Computed values

r²SCAN predicts that a vacant N site neighboring Ca at the Ga position in GaN (charge +2, atom: Ga with 3 N at 1.86 to 1.87 Å, 2.4 Å from the defect) (remark: the vacancy's electrons may be shared out unevenly) has a ground-state Bader charge of Ga of 1.43 e and a change in Ga Bader charge relative to the perfect crystal of -0.18 e.